Relaxed structures from a DFT study of these cases:
- an O vacancy with added F near the interface of amorphous HfO2 on amorphous SiO2
- an O vacancy near the interface of amorphous HfO2 on amorphous SiO2

They can include metastable forms and reference structures, such as a clean host or a free molecule. Learned potentials proposed many of the starting structures, and made any amorphous part.

A periodic cell (Hf40O149Si35, charge +1, net moment 1 μB), relaxed in HSE06:
224
Lattice="11 0 0 0 11 0 0 0 24.3671" pbc="T T T"
O 7.028 3.625 0.128
Hf 8 7.35 0.114
Si 8.024 2.327 0.198
Hf 3.243 10.713 0.289
O 0.8 8.589 0.488
O 1.149 3.275 0.568
O 7.078 1.173 0.918
Hf 4.308 7.557 0.933
O 9.33 2.779 1.084
Hf 10.577 4.656 1.112
Hf 10.786 10.181 1.234
O 8.699 5.733 1.317
O 6.222 8.045 1.254
O 1.5 0.23 1.376
O 9.012 8.659 1.435
Hf 7.313 10.055 1.52
O 3.92 0.828 1.911
O 3.412 9.25 1.887
O 9.157 0.141 2.01
Hf 2.229 2.147 2.095
O 0.528 5.945 2.325
O 4.231 3.269 2.403
O 3.351 6.672 2.477
Hf 5.674 1.871 2.637
O 7.408 2.897 2.93
O 5.819 10.747 2.886
Hf 7.792 4.891 2.977
O 0.192 9.048 2.989
O 0.308 1.79 3.127
Hf 9.3 1.89 3.121
O 1.896 3.831 3.249
O 9.773 4.141 3.208
Hf 1.618 7.59 3.288
O 5.864 5.429 3.413
O 7.626 9.235 3.38
Hf 3.792 4.912 3.539
Hf 9.346 8.255 3.517
Hf 3.653 10.449 3.527
O 2.581 1.086 4.001
O 8.2 6.618 4.024
Hf 0.344 4.966 4.312
O 8.252 0.586 4.397
O 10.864 7.043 4.542
O 2.738 8.771 4.493
O 5.437 1.635 4.602
O 2.138 6.006 4.66
Hf 6.633 10.212 4.839
Hf 1.098 1.899 5.12
O 9.957 2.342 5.25
O 7.484 4.408 5.232
O 4.635 10.229 5.23
O 3.913 3.902 5.301
Hf 6.509 6.302 5.32
O 6.115 8.267 5.368
O 9.315 8.937 5.466
O 4.49 6.338 5.554
O 0.305 0.14 5.841
O 1.258 3.825 5.772
O 10.102 5.197 6.036
Hf 9.223 0.32 6.149
Hf 4.128 8.399 6.143
Hf 4.467 2.186 6.266
Hf 8.831 3.655 6.417
Hf 9.905 7.223 6.419
Hf 2.784 5.189 6.547
O 2.468 1.68 6.696
O 7.321 10.637 6.695
O 7.929 6.602 6.905
O 8.392 1.835 7.165
O 0.562 8.028 7.2
O 2.802 9.802 7.364
Hf 0.833 10.041 7.444
O 4.925 0.597 7.519
O 5.978 2.894 7.494
O 3.2 7.022 7.486
O 3.483 3.731 7.915
O 1.231 5.497 7.939
O 5.095 8.746 7.922
O 9.811 10.381 7.894
Hf 6.797 0.966 8.205
O 5.688 5.754 8.28
O 8.859 4.164 8.458
Hf 1.994 2.276 8.637
O 0.884 0.586 8.835
Hf 7.732 6.047 8.851
Hf 1.781 7.331 8.908
Hf 4.09 10.354 8.938
O 9.741 6.605 8.982
Hf 5.178 3.936 9.132
Hf 10.844 4.702 9.227
Hf 4.853 7.37 9.362
O 3.466 1.338 9.531
O 8.488 1.167 9.598
O 0.505 8.949 9.569
O 6.157 10.463 9.563
O 6.951 7.613 9.747
O 3.2 8.61 9.664
Hf 10.123 10.959 9.858
O 6.098 2.224 9.976
O 3.396 6.047 9.989
O 1.441 3.636 10.057
O 6.933 4.635 10.146
Hf 8.076 2.997 10.375
O 0.853 6.187 10.468
O 9.088 9.333 10.618
Hf 10.357 7.705 10.779
O 4.07 3.714 10.876
O 9.847 3.851 10.868
Hf 7.076 9.341 10.948
O 10.647 1.155 11.319
O 5.146 8.359 11.264
O 3.998 10.66 11.276
Hf 4.304 1.742 11.441
Hf 2.492 4.93 11.411
O 8.945 6.651 11.794
O 7.428 10.895 12.096
Si 4.211 9.341 12.182
O 2.62 2.048 12.414
O 8.241 2.37 12.378
Hf 10.365 2.653 12.509
O 0.328 7.94 12.45
O 5.709 1.764 12.825
O 7.251 8.182 12.929
Si 7.196 1.196 12.982
O 0.826 4.215 12.983
O 3.387 5.782 13.008
O 2.967 8.688 12.974
Si 8.4 7.044 13.239
O 5.249 9.754 13.395
Si 1.964 1.495 13.789
O 0.392 1.766 13.915
O 2.198 10.918 13.867
Si 0.062 7.682 14.006
O 7.765 5.814 14.07
Si 6.167 8.64 14.113
O 9.456 7.806 14.205
O 9.66 4.079 14.293
Si 4.282 6.006 14.326
O 5.336 7.281 14.327
Si 2.346 9.403 14.312
O 7.619 0.892 14.507
Si 0.267 4.633 14.474
O 5.067 4.601 14.583
O 0.436 6.215 14.566
O 0.949 8.763 14.796
O 2.788 2.229 14.952
Si 8.379 4.755 15.131
O 7.09 9.357 15.236
O 3.358 9.31 15.563
O 7.208 3.802 15.714
O 3.467 6.287 15.715
Si 7.718 10.816 15.702
O 0.712 3.985 15.87
Si 5.585 3.907 15.956
O 4.94 2.46 16.307
O 9.242 10.888 16.263
Si 3.384 2.019 16.426
O 9.123 5.468 16.359
O 0.292 1.502 16.84
O 3.069 0.526 16.921
O 6.825 0.261 16.957
Si 3.344 9.954 17.045
Si 0.897 2.995 17.146
O 5.079 4.844 17.19
Si 4.203 6.219 17.165
O 2.493 2.949 17.415
O 5.309 7.374 17.405
Si 10.029 0.68 17.451
O 4.765 9.861 17.721
Si 8.917 5.729 17.943
O 2.37 9.088 17.992
Si 6.184 10.393 18.143
O 9.152 1.812 18.242
O 7.602 6.566 18.159
O 3.101 6.488 18.314
O 0.145 3.502 18.49
O 10.181 6.553 18.476
O 7.018 9.053 18.51
Si 6.432 7.543 18.558
O 10.435 10.602 18.585
O 8.69 4.34 18.719
Si 2.596 7.865 19.04
Si 9.67 3.119 19.063
O 6.044 0.322 19.429
O 1.206 7.556 19.723
Si 10.659 7.223 19.857
O 5.898 7.13 20.031
Si 9.934 10.208 20.076
O 3.623 8.328 20.217
O 9.878 8.603 20.187
O 8.473 10.801 20.4
Si 7.052 0.511 20.654
O 9.649 2.906 20.679
O 7.202 2.095 20.837
O 10.42 6.167 21.067
Si 4.728 7.515 21.086
O 10.975 10.863 21.132
Si 8.353 2.859 21.655
O 3.981 6.218 21.705
O 6.357 10.901 21.959
O 7.796 4.313 22.07
O 5.415 8.447 22.241
O 1.01 7.509 22.522
Si 0.444 0.286 22.605
O 0.989 1.826 22.612
Si 10.642 6.58 22.619
O 5.189 4.156 22.726
O 2.593 4.065 22.795
Si 3.875 5.097 22.889
Si 6.09 9.723 22.99
O 1.744 10.246 22.974
O 8.568 2.041 23.056
O 9.396 7.437 23.134
Si 6.665 4.579 23.208
Si 1.932 2.783 23.542
Si 1.616 8.614 23.488
O 6.715 6.112 23.63
O 10.81 5.354 23.663
O 7.445 9.344 23.817
O 10.418 10.927 23.767
O 3.186 8.545 23.859
O 3.012 1.777 24.22
O 5.154 10.309 24.181
O 3.908 5.883 24.295

A periodic cell (FHf40O149Si35, net moment 1 μB), relaxed in r2SCAN:
225
Lattice="11 0 0 0 11 0 0 0 24.3671" pbc="T T T"
O 7.023 3.625 0.081
Hf 8.017 7.337 0.129
Si 8.016 2.324 0.165
Hf 3.253 10.689 0.261
O 0.771 8.586 0.474
O 1.166 3.265 0.569
O 7.066 1.178 0.891
Hf 4.312 7.547 0.948
O 9.326 2.773 1.045
Hf 10.577 4.631 1.137
O 1.523 0.204 1.317
O 8.699 5.727 1.315
O 6.232 8.013 1.252
Hf 10.784 10.183 1.254
O 9.035 8.64 1.445
Hf 7.327 10.056 1.526
O 3.946 0.812 1.86
O 3.421 9.235 1.877
O 9.129 0.134 1.994
Hf 2.245 2.099 2.058
O 0.58 5.898 2.331
O 4.226 3.272 2.378
O 3.378 6.664 2.503
Hf 5.682 1.87 2.594
O 7.396 2.915 2.892
O 5.841 10.757 2.879
O 0.271 1.763 2.982
Hf 7.817 4.898 3.001
O 0.217 9.048 2.995
Hf 9.292 1.908 3.104
O 9.773 4.142 3.199
Hf 1.62 7.555 3.325
O 1.908 3.701 3.375
O 5.864 5.433 3.43
O 7.638 9.226 3.38
Hf 9.373 8.258 3.541
Hf 3.659 10.442 3.516
Hf 3.837 4.902 3.559
O 2.55 1.041 3.905
O 8.22 6.625 4.043
O 8.243 0.595 4.378
Hf 0.414 4.926 4.355
O 2.733 8.784 4.508
O 5.475 1.667 4.576
O 10.867 7.064 4.583
O 2.208 6.002 4.677
Hf 6.665 10.221 4.843
Hf 1.096 2.104 4.95
O 9.906 2.336 5.229
O 7.497 4.409 5.245
O 4.668 10.254 5.208
O 4.005 3.95 5.338
Hf 6.535 6.322 5.344
O 6.162 8.288 5.368
O 9.316 8.957 5.48
O 0.306 0.227 5.645
O 4.541 6.373 5.646
O 1.398 3.892 5.927
Hf 9.248 0.4 6.118
O 10.136 5.209 6.108
Hf 4.56 2.219 6.243
Hf 4.167 8.431 6.16
Hf 8.851 3.671 6.443
O 2.561 1.649 6.533
Hf 9.894 7.24 6.456
Hf 2.829 5.235 6.606
O 7.344 10.668 6.715
O 7.888 6.623 6.941
Hf 0.938 10.076 7.114
O 8.42 1.852 7.223
O 0.566 8.061 7.23
O 2.892 9.826 7.221
O 4.946 0.641 7.519
O 6.016 2.917 7.568
O 3.2 7.092 7.555
O 9.938 10.375 7.786
O 5.12 8.813 7.918
O 3.469 3.753 7.982
O 1.276 5.537 8.039
Hf 6.83 0.96 8.246
O 0.132 2.967 8.232
Hf 1.953 2.219 8.328
O 8.792 4.266 8.419
O 5.609 5.761 8.409
O 1.145 0.346 8.666
Hf 7.665 6.035 8.902
Hf 4.003 10.465 8.913
O 9.699 6.63 8.973
Hf 1.736 7.377 8.972
Hf 10.746 4.692 9.108
Hf 5.175 3.897 9.213
Hf 4.828 7.477 9.359
O 3.426 1.455 9.538
O 3.145 8.746 9.624
O 6.081 10.49 9.591
O 8.492 1.058 9.678
O 0.428 8.886 9.73
Hf 10.248 10.745 9.736
O 6.905 7.643 9.788
O 6.021 2.19 10.095
O 3.322 6.26 10.122
O 6.956 4.561 10.182
F 1.454 3.582 10.411
Hf 8.069 2.873 10.546
O 0.782 6.107 10.493
O 9.059 9.307 10.658
O 9.908 3.744 10.842
Hf 10.286 7.601 10.837
O 3.988 3.837 10.996
Hf 7.051 9.402 10.961
O 10.962 0.982 11.078
O 5.087 8.442 11.293
O 3.919 10.747 11.343
Hf 4.2 1.801 11.447
Hf 2.556 5.199 11.589
O 8.8 6.591 11.78
Hf 0.21 2.641 11.991
Si 4.159 9.413 12.221
O 7.27 10.877 12.224
O 2.349 2.035 12.383
O 8.016 2.38 12.426
O 0.314 7.718 12.501
O 5.503 1.726 12.915
O 2.855 8.766 12.937
O 1.003 4.4 13.042
O 7.172 8.193 12.951
Si 7.039 1.229 13.062
O 3.468 5.986 13.135
Si 8.28 7.001 13.233
O 5.144 9.765 13.498
O 0.298 1.916 13.836
Si 1.854 1.502 13.874
O 2.035 10.937 13.977
O 7.634 5.789 14.077
Si 10.987 7.601 14.062
O 9.375 7.728 14.19
Si 6.153 8.705 14.169
O 9.657 4.203 14.323
Si 2.219 9.393 14.307
Si 0.243 4.636 14.506
Si 4.334 6.084 14.489
O 5.374 7.346 14.534
O 7.445 0.97 14.607
O 5.058 4.636 14.674
O 0.428 6.216 14.751
O 0.811 8.78 14.781
O 2.8 2.229 14.935
Si 8.363 4.793 15.136
O 7.108 9.417 15.267
O 3.243 9.239 15.537
Si 7.74 10.871 15.734
O 7.229 3.806 15.769
O 0.72 3.933 15.88
O 3.486 6.292 15.869
Si 5.614 3.894 16.012
O 9.313 10.93 16.16
O 4.978 2.422 16.29
Si 3.421 1.994 16.411
O 9.016 5.606 16.367
O 0.377 1.452 16.846
O 3.107 0.496 16.892
Si 3.392 9.918 16.988
O 7.016 0.251 17.121
Si 0.944 2.964 17.155
O 5.085 4.772 17.291
Si 4.227 6.164 17.312
Si 10.069 0.657 17.409
O 2.547 2.929 17.408
O 4.904 9.83 17.438
O 5.358 7.292 17.559
Si 8.961 5.747 17.968
O 2.495 9.093 18.039
O 9.204 1.799 18.199
Si 6.205 10.352 18.166
O 7.699 6.58 18.409
O 0.215 3.452 18.52
O 3.121 6.459 18.458
O 10.279 6.526 18.462
O 10.408 10.553 18.549
O 8.758 4.316 18.671
Si 6.462 7.495 18.721
O 6.981 9.023 18.662
Si 9.715 3.09 19.045
Si 2.637 7.883 19.113
O 5.914 0.254 19.46
O 1.212 7.656 19.765
Si 10.678 7.228 19.859
Si 9.887 10.19 20.048
O 5.899 7.054 20.172
O 9.832 8.581 20.171
O 3.668 8.368 20.279
O 8.418 10.796 20.334
Si 6.991 0.49 20.635
O 9.639 2.865 20.657
O 7.166 2.079 20.781
O 10.441 6.154 21.056
O 10.911 10.857 21.121
Si 4.718 7.513 21.18
Si 8.325 2.833 21.613
O 3.902 6.247 21.767
O 7.777 4.298 22.012
O 6.358 10.9 21.982
O 5.422 8.441 22.319
O 1.023 7.466 22.53
Si 0.409 0.267 22.597
O 0.953 1.813 22.605
Si 10.644 6.549 22.623
O 5.175 4.175 22.694
O 2.571 4.056 22.786
Si 3.847 5.087 22.918
O 1.721 10.224 22.934
O 8.539 2.014 23.013
Si 6.12 9.724 23.03
O 9.401 7.421 23.125
Si 6.663 4.588 23.168
Si 1.917 2.764 23.529
Si 1.604 8.6 23.483
O 6.732 6.121 23.588
O 10.799 5.316 23.663
O 7.487 9.348 23.828
O 10.396 10.913 23.773
O 3.181 8.536 23.851
O 3.021 1.753 24.161
O 5.192 10.299 24.229
O 3.904 5.848 24.337

A periodic cell (FHf40O149Si35, charge +1), relaxed in r2SCAN:
225
Lattice="11 0 0 0 11 0 0 0 24.3671" pbc="T T T"
O 7.035 3.623 0.146
Hf 8.01 7.343 0.139
Si 8.033 2.323 0.21
Hf 3.241 10.713 0.299
O 0.807 8.579 0.514
O 1.15 3.267 0.571
O 7.084 1.168 0.932
Hf 4.314 7.561 0.947
O 9.342 2.77 1.099
Hf 10.589 4.649 1.132
O 8.702 5.725 1.334
O 6.23 8.039 1.278
Hf 10.786 10.18 1.25
O 1.496 0.24 1.377
O 9.027 8.648 1.456
Hf 7.31 10.048 1.537
O 3.924 0.827 1.913
O 3.389 9.243 1.905
O 9.159 0.135 2.034
Hf 2.241 2.16 2.098
O 0.524 5.968 2.328
O 4.25 3.266 2.406
O 3.371 6.681 2.499
Hf 5.688 1.865 2.638
O 7.419 2.895 2.949
O 5.813 10.736 2.896
Hf 7.81 4.891 3.007
O 0.2 9.069 3.019
O 0.317 1.807 3.132
Hf 9.295 1.882 3.142
O 1.914 3.877 3.2
O 9.788 4.14 3.235
Hf 1.626 7.603 3.29
O 5.877 5.413 3.437
O 7.624 9.219 3.395
Hf 3.796 4.912 3.544
Hf 9.356 8.257 3.537
Hf 3.653 10.451 3.54
O 2.582 1.096 4.003
O 8.214 6.615 4.064
Hf 0.356 4.978 4.328
O 8.238 0.572 4.412
O 2.731 8.778 4.513
O 5.461 1.635 4.609
O 10.854 7.042 4.563
O 2.141 6.022 4.673
Hf 6.631 10.196 4.857
Hf 1.07 1.874 5.118
O 4.633 10.239 5.246
O 9.949 2.301 5.251
O 3.924 3.899 5.31
O 7.524 4.391 5.278
Hf 6.502 6.284 5.344
O 6.107 8.252 5.368
O 9.314 8.96 5.489
O 4.484 6.331 5.584
O 1.291 3.807 5.723
O 0.306 0.114 5.862
O 10.13 5.192 6.109
Hf 9.216 0.292 6.164
Hf 4.12 8.403 6.164
Hf 4.485 2.18 6.259
Hf 9.871 7.212 6.441
Hf 8.873 3.614 6.46
Hf 2.793 5.195 6.561
O 2.484 1.623 6.67
O 7.311 10.599 6.725
O 7.885 6.624 6.925
O 8.353 1.806 7.169
O 0.556 7.967 7.208
O 2.802 9.795 7.329
Hf 0.828 9.967 7.443
O 4.915 0.587 7.518
O 5.948 2.895 7.514
O 3.208 7.021 7.532
O 3.424 3.727 7.937
O 5.088 8.774 7.932
O 9.815 10.383 7.924
O 1.27 5.473 7.986
O 0.06 2.956 8.096
Hf 6.778 0.948 8.223
O 5.626 5.75 8.309
Hf 1.885 2.202 8.491
O 8.712 4.169 8.481
O 1.002 0.405 8.908
Hf 7.661 6.043 8.866
O 9.704 6.562 8.942
Hf 4.025 10.401 8.949
Hf 1.77 7.282 8.967
Hf 10.758 4.649 9.105
Hf 5.123 3.918 9.152
Hf 4.828 7.411 9.368
O 3.458 1.399 9.526
O 8.474 1.153 9.627
O 0.471 8.853 9.582
O 6.112 10.476 9.598
O 3.167 8.646 9.666
O 6.928 7.637 9.756
Hf 10.128 10.94 9.874
O 6.075 2.23 9.995
O 3.348 6.117 10.081
F 1.485 3.607 10.154
O 6.868 4.649 10.2
Hf 8.044 3.016 10.36
O 0.799 6.09 10.482
O 9.084 9.323 10.643
O 9.873 3.836 10.83
Hf 10.317 7.635 10.774
O 4.014 3.766 10.923
Hf 7.063 9.363 10.964
O 10.667 1.175 11.314
O 5.122 8.38 11.282
O 3.944 10.685 11.291
Hf 4.243 1.761 11.433
Hf 2.504 5.017 11.534
O 8.87 6.623 11.79
O 7.417 10.904 12.134
Si 4.182 9.365 12.191
O 2.554 2.078 12.406
O 8.217 2.394 12.375
O 0.314 7.865 12.438
Hf 10.331 2.666 12.501
O 5.667 1.778 12.816
O 7.213 8.199 12.948
Si 7.16 1.227 12.989
O 0.824 4.247 12.986
O 2.929 8.704 12.967
O 3.376 5.859 13.086
Si 8.348 7.039 13.241
O 5.212 9.786 13.414
Si 1.925 1.521 13.794
O 0.352 1.805 13.934
O 2.158 10.942 13.874
Si 0.033 7.67 14.003
O 7.715 5.818 14.094
Si 6.149 8.69 14.139
O 9.426 7.792 14.193
O 9.641 4.102 14.289
Si 2.301 9.42 14.303
Si 4.284 6.056 14.411
O 5.325 7.33 14.405
O 7.575 0.956 14.529
Si 0.252 4.642 14.486
O 5.056 4.637 14.628
O 0.431 6.224 14.607
O 0.894 8.787 14.772
O 2.776 2.253 14.945
Si 8.362 4.766 15.145
O 7.077 9.416 15.253
O 3.314 9.301 15.551
O 7.202 3.806 15.745
Si 7.719 10.872 15.716
O 3.45 6.303 15.791
O 0.695 3.985 15.879
Si 5.579 3.915 15.99
O 9.262 10.922 16.232
O 4.936 2.457 16.307
Si 3.374 2.026 16.419
O 9.122 5.481 16.366
O 3.049 0.53 16.907
O 0.31 1.501 16.863
O 6.887 0.31 17.019
Si 3.351 9.959 17.026
Si 0.899 3.003 17.16
O 5.074 4.837 17.241
Si 4.193 6.214 17.24
O 2.499 2.965 17.416
Si 10.03 0.686 17.454
O 5.293 7.377 17.472
O 4.81 9.888 17.618
Si 8.928 5.741 17.954
O 2.413 9.095 18.013
O 9.153 1.823 18.245
O 7.617 6.59 18.175
Si 6.194 10.413 18.155
O 3.089 6.478 18.392
O 0.149 3.515 18.506
O 10.206 6.555 18.481
O 7.015 9.068 18.545
Si 6.441 7.553 18.601
O 10.404 10.59 18.586
O 8.69 4.354 18.734
Si 9.669 3.127 19.074
Si 2.604 7.884 19.083
O 5.993 0.308 19.463
O 1.195 7.624 19.757
Si 10.655 7.235 19.87
O 5.919 7.128 20.078
Si 9.901 10.204 20.082
O 9.833 8.596 20.197
O 3.644 8.35 20.25
O 8.443 10.81 20.407
Si 7.021 0.519 20.676
O 9.646 2.903 20.689
O 7.185 2.106 20.842
O 10.426 6.163 21.072
Si 4.739 7.522 21.123
O 10.95 10.854 21.139
Si 8.347 2.86 21.664
O 3.976 6.227 21.732
O 6.345 10.923 22.002
O 7.797 4.319 22.085
O 5.426 8.451 22.281
O 1.017 7.49 22.543
Si 0.424 0.277 22.614
O 0.971 1.819 22.619
Si 10.643 6.566 22.631
O 5.186 4.157 22.747
O 2.583 4.066 22.797
Si 3.867 5.096 22.91
Si 6.102 9.729 23.027
O 1.73 10.239 22.983
O 8.568 2.033 23.061
O 9.399 7.429 23.148
Si 6.665 4.582 23.228
Si 1.926 2.775 23.54
Si 1.618 8.605 23.505
O 6.71 6.118 23.648
O 10.806 5.332 23.672
O 7.467 9.348 23.838
O 10.398 10.915 23.781
O 3.194 8.548 23.863
O 3.021 1.771 24.205
O 5.171 10.295 24.238
O 3.897 5.879 24.321

A periodic cell (FHf40O149Si35, charge +1), relaxed in r2SCAN:
225
Lattice="11 0 0 0 11 0 0 0 24.3671" pbc="T T T"
O 7.022 3.634 0.117
Hf 8.01 7.34 0.123
Si 8.009 2.326 0.179
Hf 3.244 10.686 0.262
O 0.775 8.581 0.496
O 1.153 3.257 0.577
O 7.052 1.181 0.905
Hf 4.314 7.543 0.938
O 9.323 2.774 1.065
Hf 10.577 4.639 1.131
O 1.518 0.2 1.337
O 8.701 5.723 1.317
O 6.228 8.018 1.271
Hf 10.77 10.184 1.255
O 9.024 8.641 1.45
Hf 7.304 10.054 1.521
O 3.935 0.809 1.871
O 3.395 9.219 1.894
O 9.112 0.133 1.995
Hf 2.219 2.094 2.056
O 0.558 5.915 2.349
O 4.172 3.268 2.403
O 3.371 6.662 2.497
Hf 5.662 1.877 2.604
O 7.389 2.907 2.908
O 5.83 10.763 2.895
O 0.265 1.695 3.032
Hf 7.789 4.892 2.978
O 0.2 9.056 3.004
Hf 9.287 1.893 3.101
O 9.771 4.15 3.214
Hf 1.632 7.595 3.29
O 1.794 3.664 3.389
O 5.841 5.408 3.421
O 7.635 9.237 3.387
Hf 9.356 8.251 3.532
Hf 3.674 10.433 3.514
Hf 3.811 4.91 3.565
O 2.576 1.044 3.937
O 8.2 6.615 4.028
O 8.256 0.607 4.399
Hf 0.322 5.003 4.37
O 2.727 8.779 4.514
O 5.468 1.676 4.588
O 10.871 7.066 4.579
O 2.156 5.995 4.652
Hf 6.661 10.213 4.856
Hf 1.131 2.029 4.978
O 9.978 2.402 5.213
O 7.483 4.403 5.242
O 4.665 10.245 5.217
O 3.923 3.915 5.33
Hf 6.519 6.309 5.337
O 6.141 8.273 5.361
O 9.307 8.951 5.48
O 4.508 6.337 5.607
O 0.314 0.215 5.668
O 1.271 3.884 5.838
Hf 9.249 0.385 6.132
O 10.094 5.246 6.091
Hf 4.153 8.415 6.162
Hf 4.545 2.209 6.256
Hf 8.837 3.667 6.439
Hf 9.858 7.259 6.492
O 2.519 1.652 6.562
Hf 2.793 5.216 6.596
O 7.35 10.656 6.722
O 7.857 6.628 6.939
Hf 0.939 10.049 7.147
O 8.415 1.848 7.197
O 0.566 8.043 7.223
O 2.89 9.818 7.225
O 4.935 0.629 7.522
O 3.185 7.058 7.53
O 6 2.912 7.554
O 9.927 10.356 7.79
O 5.111 8.786 7.918
O 3.441 3.736 7.965
O 1.254 5.514 8.007
O 0.129 2.957 8.214
Hf 6.82 0.957 8.252
Hf 1.934 2.19 8.393
O 8.785 4.264 8.402
O 5.599 5.745 8.403
O 1.13 0.33 8.689
Hf 7.65 6.027 8.902
O 9.693 6.631 8.932
Hf 4.02 10.441 8.931
Hf 1.729 7.351 8.969
Hf 10.731 4.678 9.104
Hf 5.159 3.885 9.215
Hf 4.82 7.454 9.368
O 3.437 1.437 9.55
O 3.135 8.721 9.611
O 6.086 10.475 9.585
O 8.491 1.059 9.662
O 0.422 8.87 9.708
Hf 10.228 10.74 9.748
O 6.896 7.629 9.788
O 6.023 2.178 10.076
O 3.308 6.232 10.107
O 6.942 4.548 10.175
F 1.445 3.552 10.393
O 0.766 6.087 10.471
Hf 8.055 2.863 10.557
O 9.052 9.295 10.658
O 9.897 3.736 10.829
Hf 10.281 7.591 10.83
O 3.981 3.817 10.993
Hf 7.044 9.383 10.976
O 10.951 0.984 11.073
O 5.076 8.426 11.286
O 3.918 10.726 11.338
Hf 4.184 1.784 11.469
Hf 2.553 5.178 11.598
O 8.789 6.58 11.76
Hf 0.187 2.635 12.011
Si 4.155 9.395 12.228
O 7.275 10.873 12.212
O 2.335 2.029 12.385
O 8.021 2.369 12.431
O 0.313 7.707 12.484
O 5.507 1.714 12.909
O 7.167 8.178 12.947
O 2.855 8.749 12.942
O 1.003 4.389 13.032
Si 7.042 1.215 13.068
O 3.474 5.973 13.123
Si 8.277 6.983 13.222
O 5.152 9.752 13.49
O 0.288 1.9 13.843
Si 1.847 1.49 13.882
Si 10.986 7.593 14.05
O 2.037 10.926 13.958
O 7.636 5.772 14.069
O 9.374 7.715 14.169
Si 6.155 8.692 14.176
O 9.658 4.191 14.297
Si 2.216 9.386 14.309
Si 0.24 4.63 14.504
Si 4.331 6.072 14.489
O 5.372 7.334 14.537
O 7.442 0.953 14.609
O 5.053 4.624 14.669
O 0.433 6.21 14.733
O 0.802 8.776 14.768
O 2.794 2.221 14.937
Si 8.365 4.773 15.129
O 7.113 9.405 15.268
O 3.238 9.239 15.538
Si 7.744 10.859 15.743
O 7.223 3.796 15.764
O 0.715 3.928 15.874
O 3.469 6.282 15.857
Si 5.608 3.89 16.014
O 9.317 10.929 16.162
O 4.967 2.42 16.298
Si 3.41 1.992 16.42
O 9.044 5.565 16.358
O 3.084 0.494 16.896
O 0.367 1.456 16.857
Si 3.385 9.919 16.992
O 7.026 0.242 17.129
Si 0.932 2.969 17.162
O 5.08 4.782 17.283
Si 4.195 6.157 17.31
Si 10.058 0.662 17.418
O 2.536 2.934 17.41
O 4.902 9.851 17.427
O 5.292 7.312 17.582
Si 8.94 5.743 17.955
O 2.495 9.081 18.038
O 9.192 1.806 18.204
Si 6.199 10.354 18.171
O 7.646 6.569 18.315
O 3.074 6.432 18.447
O 0.197 3.467 18.52
O 10.238 6.544 18.465
O 10.389 10.557 18.56
O 8.738 4.328 18.691
Si 6.436 7.49 18.709
O 6.962 9.017 18.671
Si 9.699 3.099 19.05
Si 2.621 7.865 19.107
O 5.907 0.259 19.464
O 1.192 7.665 19.763
Si 10.659 7.235 19.858
Si 9.868 10.191 20.057
O 5.914 7.041 20.177
O 9.811 8.582 20.188
O 3.664 8.336 20.27
O 8.403 10.8 20.356
Si 6.974 0.494 20.646
O 9.623 2.869 20.665
O 7.146 2.082 20.808
O 10.435 6.154 21.057
O 10.899 10.851 21.13
Si 4.721 7.495 21.173
Si 8.314 2.836 21.625
O 3.91 6.229 21.771
O 7.77 4.3 22.041
O 6.331 10.899 21.991
O 5.407 8.43 22.325
O 1.019 7.466 22.541
Si 0.398 0.265 22.599
O 0.943 1.811 22.612
Si 10.643 6.548 22.619
O 5.168 4.158 22.727
O 2.562 4.051 22.796
Si 3.842 5.078 22.924
O 8.532 2.02 23.032
Si 6.104 9.716 23.03
O 1.71 10.225 22.953
O 9.399 7.414 23.133
Si 6.654 4.584 23.192
Si 1.907 2.759 23.53
Si 1.596 8.598 23.495
O 6.711 6.119 23.616
O 10.801 5.318 23.669
O 7.476 9.343 23.829
O 10.389 10.913 23.783
O 3.175 8.541 23.861
O 3.005 1.748 24.177
O 3.889 5.845 24.343
O 5.188 10.279 24.253
